Calculated properties

## AlTiSbO6 (P42nm)
r²SCAN+U results
mean atomic volume: 10.3 A^3/atom